DFT results

RPBE ΔSCF on r2SCAN+rVV10 geometries run on bare C54-TiSi2(001), surface Ti atom (bonded to 8 Si, and to Cl of the adsorbate; level with the adsorbate-free surface's top heavy atom; one of 3 alike) beside reacted SiCl4 (split into Cl3Si (on Si and Ti) and Cl (on Ti)), coverage 0.64 per nm² (remark: its lab check passed, but had no case like this; the thin slab distorts; the surface is metastable, as it has a lower form; other products may be lower) finished: Ti 2p3/2 core-level shift with respect to the substrate line = 0.48 eV
r2SCAN ΔSCF on r2SCAN+rVV10 geometries run on pristine TiN(100), surface Ti atom (bonded to 5 N, and to F of the adsorbate; 0.2 Å above the adsorbate-free surface's top heavy atom; one of 3 alike) beside reacted ClF3 (split into Cl (on Ti) and 3 × F (on Ti)), 0.86 nm⁻² coverage (remark: its lab check passed, but had no case like this; other products may be lower) finished: Ti 2p3/2 core-level shift with respect to the substrate line = 1.01 eV, Ti 2p3/2 initial-state shift vs. the substrate line = 0.89 eV, ΔBE_final(Ti 2p3/2) vs. substrate peak = 0.12 eV
r2SCAN ΔSCF on r2SCAN+rVV10 geometries run on hydroxylated (001) surface of anatase TiO2 with 4.7 terminal OH groups per nm², surface Ti atom (bonded to 6 O; 1.5 Å below the adsorbate-free surface's top heavy atom) beside the adsorbed product of the step O-H* + TiCl4 → O-TiCl3* + HCl, 0.78 nm⁻² coverage (remark: its lab check passed, but had no case like this; the real surface's full reconstruction is left out; the product may have lower forms; less sure, as electrons probably drifted into a level that the hole pulls down; less sure for a transition metal in a compound) finished: Ti 2p3/2 core-level shift with respect to the substrate line = -0.03 eV, ΔBE_final(Ti 2p3/2) vs. substrate peak = 0.18 eV